First-principles data

We ran PBE0-D3(BJ) on r2SCAN+rVV10 geometries on one H2O molecule in amorphous SiO2 of ordinary density, built by bond switching (at one cell's bottleneck, in a ring of 7 Si and 7 O atoms, centred 2.33 Å from the nearest atom of the undisturbed glass, closest contact H to O 1.80 Å) (remark: not checked against measurements; the glass is a bond-switching model) and found that its barrier to permeation (highest point of the easiest path through the glass, relative to the free gas) is 0.39 eV and its barrier to diffusion (highest point of the easiest path through the glass, relative to the lowest site) is 0.91 eV.
We ran rev-vdW-DF2 on r2SCAN+rVV10 geometries on one Cl2 molecule in amorphous porous organosilicate (SiCOH) with a 2:3 molar ratio of methyl groups to silicon (Si27C18O45H54 structural model) (at the bottleneck in one periodic cell, closest contact 2.64 Å between Cl of the gas and H of the glass, opening centred 3.03 Å from the nearest atom of the undisturbed structure) (remark: not checked against measurements; the glass is a bond-switching model; for the intact gas, which may also react with the glass; a lower path may be missing) and found that its barrier to permeation (highest point of the easiest path through the glass, relative to the free gas) is -0.30 eV and its barrier to diffusion (highest point of the easiest path through the glass, relative to the lowest site) is 0.12 eV.
When one Kr atom in amorphous SiC:H with a hydrogen content of 42 at.% (simulation cell Si40C44H60) (at the bottleneck in one periodic cell, closest contact 2.28 Å between Kr of the gas and H of the glass, opening centred 1.42 Å from the nearest atom of the undisturbed structure) is calculated with r2SCAN on r2SCAN+rVV10 geometries (remark: not checked against measurements; the glass is a bond-switching model), the barrier to permeation (highest point of the easiest path through the glass, relative to the free gas) is 3.44 eV and the barrier to diffusion (highest point of the easiest path through the glass, relative to the lowest site) is 2.48 eV.
When one H2 molecule in SiBCN (amorphous, 8 at% H, model formula Si28B24N54C8H10) (bottleneck of a single cell, ring of 4 Si + 5 B + 9 N, center 1.78 Å from nearest unperturbed host atom, min. contact H–H 1.84 Å) is calculated with PBE0-D3(BJ) on r2SCAN+rVV10 geometries (remark: not checked against measurements; the glass is a bond-switching model; for the intact gas, which may also react with the glass), the barrier to permeation (highest point of the easiest path through the glass, relative to the free gas) is 0.05 eV and the barrier to diffusion (highest point of the easiest path through the glass, relative to the lowest site) is 0.25 eV.
When one HF molecule in methyl-terminated OSG (SiCOH) with Me/Si = 1.0 (Si22C22O33H66 cell) (at the bottleneck in one periodic cell, closest contact 1.58 Å between H of the gas and O of the glass, opening centred 1.2 Å from the nearest atom of the undisturbed structure) is calculated with rev-vdW-DF2 on r2SCAN+rVV10 geometries (remark: not checked against measurements; the glass is a bond-switching model; one of the path's saddles is unconfirmed, so the barrier may be too low; a lower path may be missing), the barrier to permeation (highest point of the easiest path through the glass, relative to the free gas) is -0.12 eV and the barrier to diffusion (highest point of the easiest path through the glass, relative to the lowest site) is 0.39 eV.
When one Ar atom in borosilicate glass with a 4:15 molar ratio of boron to silicon (model composition Si30B8O72) (one cell's permeation bottleneck, inside a 7 Si/3 B/10 O ring, center 2.34 Å from the nearest original glass atom position, tightest contact 2.71 Å from Ar to B) is calculated with r2SCAN on r2SCAN+rVV10 geometries (remark: not checked against measurements; the glass is a bond-switching model), the barrier to permeation (highest point of the easiest path through the glass, relative to the free gas) is 0.65 eV and the barrier to diffusion (highest point of the easiest path through the glass, relative to the lowest site) is 0.76 eV.
We ran PBE0-D3(BJ) on r2SCAN+rVV10 geometries on one Kr atom in hydrogenated amorphous silicon carbonitride (SiCN:H) with 39% H (modelled as Si36N22C28H54) (at one cell's bottleneck, in a ring of 13 Si, 10 C and 3 N atoms, centred 1.66 Å from the nearest atom of the undisturbed glass, closest contact Kr to H 2.51 Å) (remark: not checked against measurements; the glass is a bond-switching model) and found that its barrier to permeation (highest point of the easiest path through the glass, relative to the free gas) is 0.84 eV and its barrier to diffusion (highest point of the easiest path through the glass, relative to the lowest site) is 1.11 eV.
When one CO2 molecule in non-crystalline SiO2 with 1 mol of OH per 6 mol of Si (simulation cell Si36O75H6) (one supercell's bottleneck, ring window of 10 Si + 10 O atoms, centered 1.91 Å from the nearest atom of the guest-free host, minimum contact distance d(O–H) = 2.18 Å) is calculated with r2SCAN+rVV10 (remark: not checked against measurements; the glass is a bond-switching model), the barrier to permeation (highest point of the easiest path through the glass, relative to the free gas) is 0.88 eV, the barrier to diffusion (highest point of the easiest path through the glass, relative to the lowest site) is 1.28 eV and the zero-point correction to the barrier to permeation is 0.05 eV.